{"compound": "MnPdRuO6", "space_group": "#15", "method": "r²SCAN+U", "depth of the other spin channel's band edge below the valence band maximum [eV]": 0.08, "energy of the other spin channel's band edge above the conduction band minimum [eV]": 0.87}